First-principles data

MgGaInSe2STe (space group P1) by hybrid DFT (HSE06) => volume per atom 28 Å3/atom
Pb5ZnSe5Te (space group P3) by hybrid DFT (HSE06) => calculated Eg 1.1 eV
Ti5Zr (space group Amm2), on the lattice of Ti5Nb by DFT (r2SCAN) => DOS within ~0.2 eV of EF 1.230 states/eV per atom
MgZrPd2 (space group P4/mmm) by TM => DOS within ~0.2 eV of EF 0.795 states/eV per atom, average band velocity magnitude at EF 3.831 10⁵ m/s, ΔE (vs. Fm-3m phase) 24.80 meV/atom